DFT results

crystal & space group & case & theory & remark & log₁₀[Φ/(atoms m⁻¹ s⁻¹)] at 100 °C & log₁₀[Φ/(atoms m⁻¹ s⁻¹)] at 400 °C & log₁₀[Φ/(atoms m⁻¹ s⁻¹)] at 800 °C \\
\hline
TiSi$_{2}$ & #70 & hydrogen hopping between interstitial positions, no tunneling, with a the shortest axis and c the longest, in the fastest direction, along [010], under 1 bar of H2, as if the solution stayed dilute and no compound formed & r2SCAN+rVV10 + harmonic transition-state theory on rescaled r2SCAN geometries and vibrations & not checked against measurements & 6.6 & 12.2 & 15.0 \\
Cu & Fm-3m & F migration by the interstitial mechanism, under 1 bar of F2, as if the solution stayed dilute and no compound formed & RPBE + harmonic transition-state theory on rescaled r2SCAN geometries and vibrations & not checked against measurements & 10.0 & 13.7 & 15.5 \\
TiAl$_{3}$ & #139 & fluorine hopping between interstitial positions, in the (001) plane, along the fastest direction, HF and H$_{2}$ at 1 bar each, hypothetical dilute solid solution with no compound phases & PBEsol + harmonic transition-state theory on rescaled r2SCAN geometries and vibrations & not checked against measurements & -4.6 & 5.4 & 10.1 \\
NbAl$_{3}$ & #139 & hydrogen hopping between interstitial positions, without tunneling correction, along the fastest diffusion direction, parallel to the (001) plane, p(H$_{2}$) = 1 bar, dilute-solution approximation, compound formation ignored & r2SCAN+rVV10 + harmonic transition-state theory on rescaled r2SCAN geometries and vibrations & not checked against measurements & 5.8 & 11.9 & 14.6 \\